Compound	Symmetry	Case	Method	Result
TiMn$_{4}$Al	F-43m, no. 216	-3% biaxial strain in the (111) plane	PBEsol	reflectance at 589 nm 64.44 %; refractive index at 589 nm 3.236; extinction coefficient at 589 nm 4.297; refractive index at 193 nm 0.867; extinction coefficient at 193 nm 2.175
NiAuAl$_{4}$	P3m1, no. 156	on the lattice of NiCuAl4	r²SCAN	reflectance at 589 nm 70.65 %; refractive index at 589 nm 2.369; extinction coefficient at 589 nm 4.575; refractive index at 193 nm 0.840; extinction coefficient at 193 nm 2.256
Hf$_{2}$VIn	P4/mmm, no. 123	-	LDA	reflectance at 589 nm 54.14 %; refractive index at 589 nm 4.461; extinction coefficient at 589 nm 3.014; refractive index at 193 nm 1.155; extinction coefficient at 193 nm 2.039
rhombohedral Ba$_{2}$BiTaO$_{6}$	-	-	G0W0+BSE	reflectance at 589 nm 17.84 %; refractive index at 589 nm 2.463
Ba$_{4}$PbSeI$_{2}$	P2/m, no. 10	-4.5% biaxial strain in the (001) plane	r²SCAN	reflectance at 589 nm 22.40 %; refractive index at 589 nm 2.421; extinction coefficient at 589 nm 0.880; refractive index at 193 nm 1.867; extinction coefficient at 193 nm 1.444
In$_{3}$GaAs$_{3}$Bi	P4/mmm, no. 123	-	LDA	reflectance at 589 nm 73.29 %; refractive index at 589 nm 3.535; refractive index at 193 nm 1.010; extinction coefficient at 193 nm 2.227
Al$_{3}$B$_{4}$N$_{6}$As	R3m, no. 160	+1.6% biaxial strain in the (0001) plane, other dimensions held	PBEsol	reflectance at 589 nm 11.52 %; refractive index at 589 nm 2.015; extinction coefficient at 589 nm 0.137; refractive index at 193 nm 2.766; extinction coefficient at 193 nm 1.188
TaCo2Pd	Pmmn	-	r²SCAN	reflectance at 589 nm 54.86 %; refractive index at 589 nm 3.922; extinction coefficient at 589 nm 3.245; refractive index at 193 nm 1.262; extinction coefficient at 193 nm 2.148
Sc$_{5}$IrIn$_{4}$	P4/mmm, no. 123	+1% biaxial strain in the (001) plane	PBEsol	reflectance at 589 nm 53.95 %; refractive index at 589 nm 3.159; extinction coefficient at 589 nm 3.185; refractive index at 193 nm 0.790; extinction coefficient at 193 nm 2.277
TaMnNi5Rh	Pmmm	+0.8% uniaxial strain along [010]	PBEsol	reflectance at 589 nm 64.42 %; refractive index at 589 nm 4.300; extinction coefficient at 589 nm 4.500; refractive index at 193 nm 1.061; extinction coefficient at 193 nm 2.163
Ti$_{2}$Pt$_{6}$B	Fm-3m, no. 225	on the lattice of Ti2Co6B	PBEsol	reflectance at 589 nm 47.25 %; refractive index at 589 nm 3.772; extinction coefficient at 589 nm 2.415; refractive index at 193 nm 1.516; extinction coefficient at 193 nm 2.470
Ti2NbMn3	P4/mmm	-	PBEsol	reflectance at 589 nm 62.26 %; refractive index at 193 nm 0.733; extinction coefficient at 193 nm 2.636
Hg$_{2}$ZnS$_{2}$Se	I4mm, no. 107	on the lattice of Cd2ZnS2Se	r²SCAN	reflectance at 589 nm 31.12 %; refractive index at 589 nm 3.405; extinction coefficient at 589 nm 0.608; refractive index at 193 nm 1.254; extinction coefficient at 193 nm 1.736
Cr$_{2}$C	I4/mcm, no. 140	-	r²SCAN	reflectance at 589 nm 64.57 %; refractive index at 589 nm 3.698; extinction coefficient at 589 nm 4.436; refractive index at 193 nm 1.989; extinction coefficient at 193 nm 2.582
CoNi$_{3}$Ge$_{2}$	P4mm, no. 99	+1.6% biaxial strain in the (001) plane	PBEsol	reflectance at 589 nm 58.11 %; refractive index at 589 nm 3.180; extinction coefficient at 589 nm 3.591; refractive index at 193 nm 1.420; extinction coefficient at 193 nm 2.011
La2PdAs2	P63/mmc	-	r²SCAN	reflectance at 589 nm 36.60 %; refractive index at 589 nm 3.128; extinction coefficient at 589 nm 1.641; refractive index at 193 nm 1.810; extinction coefficient at 193 nm 2.149